* gaseous Ir(Me-amd)2⁺, singlet, cation of: bis(N,N'-dimethylacetamidinato)iridium: ωB97X-D3(BJ) (remark: a ground state's spin is unsure) length of the shortest bond between central Ir and ligand N 1.915 Å, longest Ir–N distance from the central atom to a ligand 2.049 Å, smallest N–Ir–N valence angle 65 degrees, maximum N-Ir-N angle 180 degrees
* gaseous Ir(iPr-amd)(CO)⁻, doublet, anion of: carbonyl(N,N'-diisopropylacetamidinato)iridium: ωB97X-D3(BJ) length of the shortest bond between central Ir and ligand N 2.171 Å, longest Ir–N distance from the central atom to a ligand 2.233 Å, Ir(center)–C(ligand) distance 1.788 Å, minimum bond angle θ(C–Ir–N) 116 degrees, largest C–Ir–N bond angle 175 degrees, angle N-Ir-N 60 degrees